Calculated properties

- Si–N bond cleavage by aqueous HF₂⁻ in the silicon nitride cluster model Si(OH)₃-NHSiH₃, no extra explicit H2O, [etchant] = 1 M, associative mechanism: DLPNO-CCSD(T)/CBS//B3LYP-D4 plus ωB97M-V/SMD solvation (remark: this method missed its lab check; the change with temperature is unreliable; with so few waters the barrier may be far off; ωB97M-V's Si-N barriers are far below those from measured etch rates) log10(k_Eyring/s⁻¹) per bond at 80 °C with 1 mol/L etchant 6.0
- cleavage of the Sn–O bond in the tin-oxo resist model cluster Sn(OH)₃-OSn(OH)₂CH₃ by aqueous HF, 3 additional explicit H₂O, etchant at 1 mol L⁻¹, path starting with binding of the new group at the metal center: PBE0-D3(BJ)/SMD//B3LYP-D4 (remark: this method missed its lab check; the metal has fewer neighbors than in many solids, so may react far more easily than its film; the metal may hold too few waters; ωB97M-V's barriers on metals are below measured ones; forms with a further bridge, which can be much lower, were left out) log10(k_Eyring/s⁻¹) per bond at 25 °C with 1 mol/L etchant 6.4